Calculated properties

DFT-r2SCAN gives a (110)-oriented L21 TiPd2Al surface (10.9 Å thick) a mean distance to the nearest neighbour of 2.628 Å, a distance between the film's outermost nuclei of 8.829 Å and a shortest distance between two atoms of 2.569 Å. r2SCAN+rVV10 predicts that a nanosheet of monoclinic WMoSTe3 in P2_1/m (2L) has a mean distance to the nearest neighbour of 2.563 Å, a height between the outermost atoms of 10.66 Å and a mean spacing of the layers of 6.975 Å. DFT-r2SCAN gives a (101)-oriented tetragonal intermetallic YNi2Cu4 surface in I4/mmm (3.8 Å thick) a mean distance to the nearest neighbour of 2.414 Å, a distance between the film's outermost nuclei of 2.342 Å and a shortest distance between two atoms of 2.293 Å. DFT-PBEsol predicts that a (11-20)-oriented surface of rhombohedral Ti2InS (titanium indium sulfide) in R3m (6.7 Å thick) has a mean distance to the nearest neighbour of 2.507 Å, a distance between the film's outermost nuclei of 5.418 Å and a shortest distance between two atoms of 2.347 Å.